compound, space group, theory, result
AgAlZn, "Imm2, orthorhombic", r2SCAN meta-GGA, mean Bader charge (Ag) -0.83 e; mean Bader charge (Zn) -0.14 e; mean Bader charge (Al) 0.97 e
C₆H₉N₃O₂, "P2₁2₁2₁, orthorhombic", r²SCAN+rVV10, mean Bader charge (C) 0.66 e; mean Bader charge (H) 0.27 e; mean Bader charge (O) -1.29 e; mean Bader charge (N) -1.28 e
Ca₆Co₅O₁₅, "C2, monoclinic", r²SCAN+U, mean Bader charge (Ca) 1.62 e; mean Bader charge (Co) 1.54 e; mean Bader charge (O) -1.16 e
C₁₂H₁₆O₃, "P2₁, monoclinic", r²SCAN+rVV10, mean Bader charge (C) 0.14 e; mean Bader charge (H) 0.12 e; mean Bader charge (O) -1.20 e
Cu3Ag, I4/mmm, r2SCAN meta-GGA, mean Bader charge (Cu) 0.06 e; mean Bader charge (Ag) -0.19 e
Ta3Mn8Al, P3m1, r2SCAN meta-GGA, mean Bader charge (Ta) 0.67 e; mean Bader charge (Mn) -0.36 e; mean Bader charge (Al) 0.89 e
NiScSn₂, "Cmcm, orthorhombic", r2SCAN meta-GGA, mean Bader charge (Sc) 1.54 e; mean Bader charge (Ni) -0.80 e; mean Bader charge (Sn) -0.37 e
GaTe₃Y₄, "Cmmm, orthorhombic", r²SCAN+rVV10, mean Bader charge (Y) 1.66 e; mean Bader charge (Ga) -2.20 e; mean Bader charge (Te) -1.48 e
NiO₆Pb₂Pd, "R3, rhombohedral", r²SCAN+U, mean Bader charge (Pb) 1.74 e; mean Bader charge (Ni) 1.37 e; mean Bader charge (Pd) 1.45 e; mean Bader charge (O) -1.05 e
Cu2F5, P-1, r2SCAN meta-GGA, mean Bader charge (Cu) 1.61 e; mean Bader charge (F) -0.65 e
Rh2PdSb, P4/mmm, r2SCAN meta-GGA, mean Bader charge (Rh) -0.25 e; mean Bader charge (Pd) -0.21 e; mean Bader charge (Sb) 0.71 e
GeOsS, "Pmn2₁, orthorhombic", r2SCAN meta-GGA, mean Bader charge (Ge) 0.55 e; mean Bader charge (Os) 0.09 e; mean Bader charge (S) -0.63 e
PaSe₄Sr₂, "Pbam, orthorhombic", r²SCAN+rVV10, mean Bader charge (Sr) 1.52 e; mean Bader charge (Pa) 2.13 e; mean Bader charge (Se) -1.29 e
BaMo₆Se₈ Chevrel phase, -, r2SCAN meta-GGA, mean Bader charge (Ba) 1.50 e; mean Bader charge (Mo) 0.85 e; mean Bader charge (Se) -0.83 e
Hf4AlBi2, I4/mcm, r2SCAN meta-GGA, mean Bader charge (Hf) 0.91 e; mean Bader charge (Al) -1.19 e; mean Bader charge (Bi) -1.22 e
acetonitrile, "P2₁/c, monoclinic", r²SCAN+rVV10, mean Bader charge (C) 0.50 e; mean Bader charge (H) 0.11 e; mean Bader charge (N) -1.35 e
Y2NiAl4Ge2, I4/mmm, r2SCAN meta-GGA, mean Bader charge (Y) 1.50 e; mean Bader charge (Ni) -4.03 e; mean Bader charge (Al) 1.40 e; mean Bader charge (Ge) -2.28 e
CuGaNi₂, "Fm3̄m, cubic", r2SCAN meta-GGA, mean Bader charge (Ni) -0.19 e; mean Bader charge (Cu) 0.02 e; mean Bader charge (Ga) 0.36 e
InSbSn, "P6₃mc, hexagonal", r²SCAN+rVV10, mean Bader charge (In) 0.31 e; mean Bader charge (Sn) 0.19 e; mean Bader charge (Sb) -0.50 e
Ca₂MgPt₃Si₄, "P4̄m2, tetragonal", r2SCAN meta-GGA, mean Bader charge (Ca) 1.42 e; mean Bader charge (Mg) 1.57 e; mean Bader charge (Pt) -1.97 e; mean Bader charge (Si) 0.38 e
Pt5Zn2Ga, Pbam, r2SCAN meta-GGA, mean Bader charge (Pt) -0.48 e; mean Bader charge (Zn) 0.76 e; mean Bader charge (Ga) 0.89 e
C18H9Cl2F3N4O, P21, r²SCAN+rVV10, mean Bader charge (C) 0.35 e; mean Bader charge (H) 0.15 e; mean Bader charge (O) -1.20 e; mean Bader charge (N) -1.03 e; mean Bader charge (Cl) -0.18 e; mean Bader charge (F) -0.68 e
V4Cr3Rh, P4/mmm, r2SCAN meta-GGA, mean Bader charge (V) 0.65 e; mean Bader charge (Cr) -0.29 e; mean Bader charge (Rh) -1.74 e
Cu6PS5Br, R3c, r2SCAN meta-GGA, mean Bader charge (Cu) 0.52 e; mean Bader charge (P) 1.35 e; mean Bader charge (S) -0.78 e; mean Bader charge (Br) -0.60 e
copper cobalt sulfide, "Fd3̄m, cubic", r2SCAN meta-GGA, mean Bader charge (Cu) 0.60 e; mean Bader charge (Co) 0.79 e; mean Bader charge (S) -0.55 e
TlSr2ScO5, Ima2, r2SCAN meta-GGA, mean Bader charge (Tl) 1.41 e; mean Bader charge (Sr) 1.60 e; mean Bader charge (Sc) 2.06 e; mean Bader charge (O) -1.33 e
RhSi, P21/c, r2SCAN meta-GGA, mean Bader charge (Rh) -0.87 e; mean Bader charge (Si) 0.87 e
AlCoNi₂, "F4̄3m, cubic", r2SCAN meta-GGA, mean Bader charge (Ni) -0.60 e; mean Bader charge (Co) -0.70 e; mean Bader charge (Al) 1.90 e
K4NaCe3O8, R-3m, r²SCAN+U, mean Bader charge (K) 0.81 e; mean Bader charge (Na) 0.87 e; mean Bader charge (Ce) 2.23 e; mean Bader charge (O) -1.35 e
BiBrCsF₃, "C2/m, monoclinic", r2SCAN meta-GGA, mean Bader charge (Cs) 0.92 e; mean Bader charge (Bi) 2.08 e; mean Bader charge (Br) -0.69 e; mean Bader charge (F) -0.77 e
HfK₃La₃Te₈, "R3̄m, rhombohedral", r²SCAN+rVV10, mean Bader charge (K) 0.80 e; mean Bader charge (La) 1.75 e; mean Bader charge (Hf) 1.92 e; mean Bader charge (Te) -1.20 e
GaIr₄Si₃Zr₂, "P4̄m2, tetragonal", r2SCAN meta-GGA, mean Bader charge (Zr) 1.82 e; mean Bader charge (Ir) -2.04 e; mean Bader charge (Ga) 0.56 e; mean Bader charge (Si) 1.32 e